Computed values

Within RPBE//r2SCAN+rVV10, the reaction O(g) → O(surface) on initially bare Al(110), after adsorbing 8.9 O per nm² (0.90 nm² cell) (remark: r2SCAN+rVV10 missed its lab check; a rebuilt layer, which a real surface needn't reach) is found to have a mean reaction energy (from zero up to this coverage) of -6.99 eV.
The reaction OH(surface) + HCl(g) → Cl(surface) + H2O(g) on rearranged configuration of the OH-covered amorphous InGaZnO$_4$ surface after exchange of 3.4 OH groups per nm² for Cl (1.16 nm² cell) was studied in RPBE//r2SCAN+rVV10 (remark: not checked against measurements; a rebuilt layer, which a real surface needn't reach; one patch of a glass that a learned potential made), where its mean reaction energy (from zero up to this coverage) equals -0.65 eV and its mean reaction energy (from 1.7 per nm² up to this coverage) equals -0.53 eV.
The reaction OH(surface) + 1/2 Cl2(g) → Cl(surface) + 1/2 O2(g) + 1/2 H2(g) on hydroxylated monoclinic HfO2(-111), with 2.3 terminal OH and 2.3 bridging OH per nm², after replacing 1.5 OH per nm² by Cl (1.31 nm² cell) was studied in HSE06//r2SCAN+rVV10 (remark: not checked against measurements), where its mean reaction energy (from zero up to this coverage) equals 1.16 eV.
The reaction H2O(g) → O(surface) + H2(g) on O/NiAl(110) with 4.3 O atoms nm⁻² adsorbed on the originally clean surface (0.92 nm² cell) was studied in RPBE//r2SCAN+rVV10 (remark: r2SCAN+rVV10 missed its lab check), where its mean reaction energy (from zero up to this coverage) equals -0.61 eV.
The reaction 1/2 O2(g) → O(surface) on diamond(100) slab with O surface coverage of 15.8 atoms per square nanometre, built from the bare (2×1) surface with symmetric dimers (1.01 nm² cell) was studied in HSE06//r2SCAN+rVV10 (remark: r2SCAN+rVV10 missed its lab check on metals; a rebuilt layer, which a real surface needn't reach; r2SCAN+rVV10's magnetism here may be an artefact), where its mean reaction energy (from zero up to this coverage) equals -2.86 eV and its mean reaction energy (from 7.9 per nm² up to this coverage) equals -2.98 eV.
The reaction NH2(surface) + HBr(g) → Br(surface) + NH3(g) on β-Si$_3$N$_4$(0001) with 6.0 NH$_2$ and 6.0 NH per nm², after Br-for-NH$_2$ exchange at 0.7 per nm² (1.50 nm² cell) was studied in rev-vdW-DF2//r2SCAN+rVV10 (remark: not checked against measurements), where its mean reaction energy (from zero up to this coverage) equals -0.39 eV.
Within r2SCAN+rVV10, the reaction O(surface) + 2 HF(g) → 2 F(surface) + H2O(g) on anatase TiO$_2$(101), initially without adsorbates, modified by swapping 5.2 O per square nanometre for 2 F apiece (1.16 nm² cell) (remark: not checked against measurements) is found to have a mean reaction energy (from zero up to this coverage) of -1.53 eV and a mean reaction energy (from 3.4 per nm² up to this coverage) of -1.51 eV.
Within HSE06//r2SCAN+rVV10, the reaction O(surface) + 2 HCl(g) → 2 Cl(surface) + H2O(g) on initially bare NiO(100), after replacing 2.9 O per nm² by 2 Cl each (1.38 nm² cell) (remark: not checked against measurements; a rebuilt layer, which a real surface needn't reach) is found to have a mean reaction energy (from zero up to this coverage) of -1.17 eV and a mean reaction energy (from 0.7 per nm² up to this coverage) of -1.26 eV.
The reaction HF(g) → F(surface) + 1/2 H2(g) on F/InP(110) with 16.3 F atoms nm⁻² adsorbed on the originally clean surface (1.47 nm² cell) was studied in r2SCAN+rVV10 (remark: this method missed its lab check on metals; a rebuilt layer, which a real surface needn't reach), where its mean reaction energy (from zero up to this coverage) equals -0.69 eV.
Within RPBE//r2SCAN+rVV10, the reaction 1/2 Br2(g) → Br(surface) on Br-covered Mo(110) at a coverage of 3.6 Br atoms/nm², starting from the clean surface (0.84 nm² cell) (remark: r2SCAN+rVV10 missed its lab check) is found to have a mean reaction energy (from zero up to this coverage) of -2.35 eV and a mean reaction energy (from 1.2 per nm² up to this coverage) of -2.36 eV.
The reaction O(g) → O(surface) on O-covered Cu(111) at a coverage of 4.6 O atoms/nm², starting from the clean surface (0.66 nm² cell) was studied in rev-vdW-DF2//r2SCAN+rVV10 (remark: r2SCAN+rVV10 missed its lab check), where its mean reaction energy (from zero up to this coverage) equals -4.74 eV.
Within HSE06//r2SCAN+rVV10, the reaction Cl(surface) + 1/2 F2(g) → F(surface) + 1/2 Cl2(g) on F-exchanged Si(111):Cl (one Cl per top Si atom) with 2.6 Cl per nm² converted to F (1.15 nm² cell) (remark: r2SCAN+rVV10 missed its lab check on metals) is found to have a mean reaction energy (from zero up to this coverage) of -2.16 eV.
The reaction NH2(surface) + HCl(g) → Cl(surface) + NH3(g) on AlN(10-10), with one NH2 on each top Al and one H on each top N, after replacing 2.2 NH2 per nm² by Cl (0.93 nm² cell) was studied in RPA@PBEsol//r2SCAN+rVV10 (remark: not checked against measurements), where its mean reaction energy (from zero up to this coverage) equals -1.02 eV.
Within r2SCAN+rVV10, the reaction HCl(g) → Cl(surface) + 1/2 H2(g) on rearranged form of bare C54-TiSi2(001), after adsorbing 3.8 Cl per nm² (1.57 nm² cell) (remark: not checked against measurements; a rebuilt layer, which a real surface needn't reach) is found to have a mean reaction energy (from zero up to this coverage) of -1.83 eV.
Within HSE06//r2SCAN+rVV10, the reaction 1/2 H2(g) → H(surface) on originally pristine wurtzite-type ZnO(10$\bar{1}$0) surface carrying 6.0 H adatoms per nm² (1.34 nm² cell) (remark: not checked against measurements) is found to have a mean reaction energy (from zero up to this coverage) of -0.21 eV and a mean reaction energy (from 4.5 per nm² up to this coverage) of -0.34 eV.
Within r2SCAN+rVV10, the reaction HCl(g) → Cl(surface) + 1/2 H2(g) on Cl-covered Ru(0001) at a coverage of 11.9 Cl atoms/nm², starting from the clean surface (0.76 nm² cell) (remark: this method missed its lab check) is found to have a mean reaction energy (from zero up to this coverage) of -1.09 eV.